First-principles data

When a Pd<sub>i</sub> center in low quartz (silica) (in the lowest form on its migration path) is calculated with r2SCAN (remark: a rival form or path lies close; the supercell may bias an open shell's anisotropy; not checked against measurements), the min eig(P<sub>ij</sub>), elastic dipole tensor, q = +1, E<sub>F</sub> − E<sub>VBM</sub> = 0 (positive for expansion) is 1.0 eV, the elastic dipole P<sub>mid</sub> (intermediate eigenvalue, positive for outward expansion of the crystal), charge +1, E<sub>F</sub> = VBM is 2.1 eV and the P<sub>max</sub>(q = +1, E<sub>F</sub> = E<sub>VBM</sub>), largest eigenvalue of the elastic dipole tensor (positive = expansion) is 6.2 eV.

When a H<sub>i</sub>-C<sub>As</sub> pair in zinc-blende gallium arsenide (in its lowest form at each charge) is calculated with HSE06, the algebraically smallest eigenvalue of P<sub>ij</sub>, the elastic dipole tensor, in the 0 charge state (positive if the crystal expands) is -7.9 eV, the intermediate eigenvalue of the elastic dipole tensor in charge state 0 (positive for lattice expansion) is -7.9 eV and the P<sub>1</sub> in the 0 charge state (elastic dipole principal values ordered P<sub>1</sub> ≥ P<sub>2</sub> ≥ P<sub>3</sub>, positive for dilatation of the crystal) is 0.2 eV.

When Zn on Cu's site next to a vacancy of Cu in Cu in Fm-3m (in the lowest form on its migration path) is calculated with RPBE (remark: a rival form or path lies close; the same calculation in PBEsol missed its lab check), the lowest principal value of the force dipole tensor (positive when it dilates the crystal) is -1.8 eV, the median of the three elastic dipole tensor eigenvalues (positive when the crystal tends to expand) is -1.6 eV and the elastic dipole tensor, max. principal value (> 0 for expansion) is -1.2 eV.

We ran DD-r²SCAN on a Fe<sub>Al</sub> center in 2H-aluminum nitride (in its lowest form at each charge) (remark: not checked against measurements) and found that its min eig(P<sub>ij</sub>), elastic dipole tensor, q = -1, E<sub>F</sub> − E<sub>VBM</sub> = 0 (positive for expansion) is 0.7 eV, its elastic dipole P<sub>mid</sub> (intermediate eigenvalue, positive for outward expansion of the crystal), charge -1, E<sub>F</sub> = VBM is 11.3 eV and its P<sub>max</sub>(q = -1, E<sub>F</sub> = E<sub>VBM</sub>), largest eigenvalue of the elastic dipole tensor (positive = expansion) is 11.3 eV.